{"compound": "TaSnS3Se", "space_group": "P3m1, No. 156", "system": "neutral S vacancy defect (site 2 of 3), 24-atom cell", "method": "r2SCAN+D3(BJ)", "remark": "doubtful", "D(E) averaged from about 0.4 eV below to about 0.4 eV above E_F [states/eV per atom]": 0.294}
{"compound": "Ti2ZnAl", "space_group": "P4/mmm, No. 123", "system": "neutral Ti antisite on the Zn site, 32-atom cell", "method": "DFT (PBEsol)", "D(E) averaged from about 0.4 eV below to about 0.4 eV above E_F [states/eV per atom]": 0.974}
{"compound": "HfZrMoRh", "space_group": "P4mm", "system": "neutral Mo-on-Rh antisite, 32-atom cell", "method": "DFT (PBEsol)", "D(E) averaged from about 0.4 eV below to about 0.4 eV above E_F [states/eV per atom]": 0.827}
{"compound": "PtAu3", "space_group": "Pmm2", "method": "r2SCAN meta-GGA", "D(E) averaged from about 0.4 eV below to about 0.4 eV above E_F [states/eV per atom]": 0.407}
{"compound": "Mg3Al", "space_group": "Fmmm, No. 69", "method": "DFT-LDA", "D(E) averaged from about 0.4 eV below to about 0.4 eV above E_F [states/eV per atom]": 0.405}
{"compound": "ZrPtSe2Te2", "space_group": "P3m1, No. 156", "system": "Bi-for-Se substitution (next to 3 Zr), 1 in 8", "method": "mBEEF", "D(E) averaged from about 0.4 eV below to about 0.4 eV above E_F [states/eV per atom]": 0.220}
{"compound": "AlGa", "space_group": "R-3m", "system": "under -1.5% of biaxial strain in the (0001) plane ({111} on the underlying cubic axes)", "method": "HSE06 hybrid DFT", "remark": "doubtful", "D(E) averaged from about 0.4 eV below to about 0.4 eV above E_F [states/eV per atom]": 0.330}
{"compound": "ScAl2Si", "space_group": "P4/mmm, No. 123", "system": "Ni-for-Al substitution, 1 in 16", "method": "HSE06 hybrid DFT", "D(E) averaged from about 0.4 eV below to about 0.4 eV above E_F [states/eV per atom]": 0.333}
{"compound": "Nb2Ni2GeSi", "space_group": "P4mm, No. 99", "system": "neutral He interstitial defect, 24-atom cell", "method": "AM05", "D(E) averaged from about 0.4 eV below to about 0.4 eV above E_F [states/eV per atom]": 0.639}
{"compound": "Pt3Pd13", "space_group": "Amm2", "method": "r2SCAN meta-GGA", "D(E) averaged from about 0.4 eV below to about 0.4 eV above E_F [states/eV per atom]": 1.615}
{"compound": "Mn3ReAl2", "space_group": "Amm2, No. 38", "method": "HSE06 hybrid DFT", "D(E) averaged from about 0.4 eV below to about 0.4 eV above E_F [states/eV per atom]": 0.456}
{"compound": "ZrRhNiIn", "space_group": "F-43m, No. 216", "system": "neutral Rh vacancy defect, 32-atom cell", "method": "r2SCAN+rVV10+SOC", "D(E) averaged from about 0.4 eV below to about 0.4 eV above E_F [states/eV per atom]": 0.714}
{"compound": "ZrSnS3Se", "space_group": "P1, No. 1", "system": "In-for-Sn substitution (5-fold site), 1 in 4", "method": "HSE06 hybrid DFT", "D(E) averaged from about 0.4 eV below to about 0.4 eV above E_F [states/eV per atom]": 0.259}
{"compound": "NiSi2", "space_group": "Fm-3m, No. 225", "method": "LDA (VWN)", "D(E) averaged from about 0.4 eV below to about 0.4 eV above E_F [states/eV per atom]": 0.289}
{"compound": "Sn8Bi2AsP3", "space_group": "Pm, No. 6", "method": "r2SCAN meta-GGA", "D(E) averaged from about 0.4 eV below to about 0.4 eV above E_F [states/eV per atom]": 0.350, "energy of mixing ΔE_mix (reference states: Sn4BiP2 and Sn4BiAs2, both in space group R-3m) [meV per atom]": 1.546}
{"compound": "Ge7SiC4", "space_group": "P3m1", "system": "neutral Si-on-Ge antisite (site 3 of 7), 36-atom cell", "method": "DFT (PBEsol)", "D(E) averaged from about 0.4 eV below to about 0.4 eV above E_F [states/eV per atom]": 0.237}
{"compound": "BaPdP", "space_group": "P213", "system": "neutral C interstitial, 24-atom cell", "method": "r2SCAN+SOC", "D(E) averaged from about 0.4 eV below to about 0.4 eV above E_F [states/eV per atom]": 0.422}
{"compound": "In4Sn4BiSb3", "space_group": "P3m1, No. 156", "method": "DFT (PBEsol)", "D(E) averaged from about 0.4 eV below to about 0.4 eV above E_F [states/eV per atom]": 0.427, "energy of mixing ΔE_mix (reference states: InSnSb and InSnBi, both in space group P3m1) [meV per atom]": 2.242}
{"compound": "CaCu8As4", "space_group": "I4/m, No. 87", "system": "neutral As antisite on the Cu site (9-fold site), 26-atom cell", "method": "r2SCAN meta-GGA", "D(E) averaged from about 0.4 eV below to about 0.4 eV above E_F [states/eV per atom]": 0.261}
{"compound": "SnGe13", "space_group": "Imm2", "method": "DFT (PBEsol)", "D(E) averaged from about 0.4 eV below to about 0.4 eV above E_F [states/eV per atom]": 0.053}
{"compound": "Y4AsSe3", "space_group": "Pm-3m, No. 221", "method": "HISS", "D(E) averaged from about 0.4 eV below to about 0.4 eV above E_F [states/eV per atom]": 0.387}
{"compound": "Ta2Sn2S7Se", "space_group": "P3m1", "system": "neutral S-on-Sn antisite (site 2 of 2), 48-atom cell", "method": "r2SCAN meta-GGA", "D(E) averaged from about 0.4 eV below to about 0.4 eV above E_F [states/eV per atom]": 0.295}
{"compound": "Y2GaSn2", "space_group": "C2/m, No. 12", "method": "HSEsol", "D(E) averaged from about 0.4 eV below to about 0.4 eV above E_F [states/eV per atom]": 0.410}
{"compound": "Nb2B3", "space_group": "C2/c, No. 15", "system": "Ga-for-B substitution (site 1 of 3), 1 in 30", "method": "r2SCAN+SOC", "D(E) averaged from about 0.4 eV below to about 0.4 eV above E_F [states/eV per atom]": 0.280}